DFT results

formula	symmetry	system	method	result	observed
Hg4Sn3PbS4	P3m1	-	rev-vdW-DF2	ΔHf -0.31 eV per atom	-
Co3V2	Immm, orthorhombic	at 12 gigapascals	DFT (PBEsol)	lowest q = 0 optical phonon frequency ν_opt (minus sign if imaginary) 126.8 cm⁻¹	-
lead metastannate	R-3, rhombohedral	-	DFT (PBEsol)	ε(0) 11.2	PbSnO3 (phase not stated): static permittivity = 12 (ceramic, 293 K, at 1 MHz, high dielectric loss)
BaBr6LaNa	P3, trigonal	-	hybrid DFT (HSE06)	calculated E_gap 5.15 eV	-